Task: estimate the r2SCAN result for a Ga atom (bonded to 4 O; 2.15 Å from the defect) at an O vacancy (charge +2; the missing O was bonded to 2 Ga and 1 Zn; nearest metals Ga at 2.2 Å, Zn at 2.5 Å, Ga at 2.9 Å, Ga at 3.0 Å and Ga at 3.2 Å) in amorphous In-Ga-Zn oxide (In:Ga:Zn = 1:4:1) (remark: not checked against measurements; a learned potential made the glass; includes a lasting rearrangement of the glass; without the cell's charged background, about 0.2 eV higher per unit of positive charge; with the core hole its sign may differ).
Answer: initial-state Ga 1s binding-energy shift (relative to its element's mean in the defect-free film) 0.50 eV and initial-state Ga 1s binding-energy shift (relative to the same atom without the defect) 0.10 eV

Task: estimate the RPBE//rev-vdW-DF2 result for the reaction Al(N(CH3)2)3* → Al(N(CH3)2)2* + N(CH3)2* on Al-terminated RuAl(100) precovered with 1.9 Me-amd per nm² (1.61 nm² cell, Me-amd: N,N'-dimethylacetamidinate).
Answer: energy of the transition state relative to the gas-phase reactant 0.90 eV and energy of the transition state less that on the clean surface, both relative to the gas 1.41 eV

Q: What does HSE06 on r²SCAN geometries give for an extra Y atom in silicon-rich hydrogenated amorphous silicon nitride (SiN:H) with 13% H (charge +1, mean over cells) (remark: not checked against measurements; the glass is a bond-switching model)?
A: The barrier to migrate 10 Å from its lowest site is 3.46 eV.

Task: estimate the rev-vdW-DF2 result for the band of the antisymmetric Ir-O stretch of O bonded to three Ir (2 modes per cell) at the reacting site after the step OH* → O* + H* (earlier: OH is adsorbed alone) on clean Ir(111) surface (1.0 nm² supercell) (remark: the product may have lower forms).
Answer: mean length of the stretching bonds 2.057 Å

Q: What does r²SCAN ΔSCF on HSE06+D3(BJ) geometries give for an added Cl atom (bonded to 2 Hf at 2.44 to 2.74 Å with an angle of 94°; 1.0 Å into the amorphous HfO2 from the interface) at an O dangling bond (backed by two Hf) with Cl in place of the O (charge 0; 1.0 Å into the amorphous HfO2 from the interface) in a stack of a-HfO₂/1L-WS₂ heterostructure (remark: atoms' shifts narrowly missed their lab check; one small model of the interface)?
A: The core-level Cl 2p3/2 binding energy (from the valence band maximum of monolayer WS2, calibrated to one measured line) is 197.39 eV.

Q: What does ωB97M-V//ωB97X-D3(BJ) give for the gas-phase ion-pair formation e⁻ + ZnH(NMe2) → ZnH⁻ + NMe2⁺ (rearranged) + e⁻ (remark: not checked against measurements)?
A: The thermochemical threshold energy at 0 K is 7.88 eV.

Q: What does HSE06 give for the Mg-vacancy pair (Mg_Hf–Va_O) in HfO₂ (No. 29) (charge +1, spin 1/2, on the O site with 3 Hf at a mean 2.10 Å, about C1 symmetry, nucleus: O with 1 Mg at 2.06 Å and 3 Hf at 2.10 to 2.21 Å, 2.86 Å from the atom with the most spin) (remark: this charge is never the stable one; the electron may be partly the host's own; the sign means little, as η is near 1)?
A: The quadrupole coupling eQVzz/h of ¹⁷O is 1.25 MHz and the field-gradient asymmetry η is 0.94.

Q: What does optB88-vdW//rev-vdW-DF2 give for CH₃CH₂I* → CH₂CH₂I* + H* on ethylbenzene-precovered Ru(0001) (1.3 molecules/nm²) (1.59 nm² cell, PhEt: ethylbenzene) (remark: the same calculation in rev-vdW-DF2 missed its lab check on clean surfaces' barriers; any barrier to entering the layer is left out; a reactant or product has no intact minimum; further bonds break past the saddle)?
A: The energy of the transition state relative to the gas-phase reactant is -1.09 eV.